First-principles data

1. matlockite-type BiOCl: r²SCAN+rVV10 computed smallest direct bandgap minus fundamental bandgap of an isolated layer 0.76 eV, ionisation energy of a free-standing layer 7.71 eV, vacuum level difference across the freestanding monolayer 0.00 eV, computed band gap shift of the free-standing single layer relative to the bulk 0.21 eV, net magnetic moment per unit area of a freestanding monolayer 0 μB per nm²